Computed values

hydroxylated m-ZrO2(-111) at a bridging OH coverage of 4.5 nm⁻², surface Zr atom (bonded to 6 O, and to Cl of the adsorbate; 1.6 Å below the adsorbate-free surface's top heavy atom; one of 2 alike) beside reacted SiHCl3 (split into Cl2HSi (on O and Zr) and Cl (on Zr)), coverage 0.75 × 10¹⁴ cm⁻²
functional: r²SCAN on r²SCAN+rVV10 geometries
remark: other products may be lower
ground-state partial charge on Zr from Bader analysis: 2.63 e
Q_Bader of Zr (final state, incl. core-hole charge): 2.67 e